Compound  Space group  Theory  Remark  Heat of formation [eV per atom]
Re₃Al₂Si₄  C2  TM  doubtful: it includes the strain energy of another functional's geometry  -0.5
Cd₂OS  Pnma  HSE06  -  -0.8
Nb₃Co₂Al₃  P6̄2m  GGA-PBEsol  -  -0.3
ordered ZrS₀.₅Se₀.₅Te  R3m  LDA  doubtful: it includes the strain energy of another functional's geometry  -1.1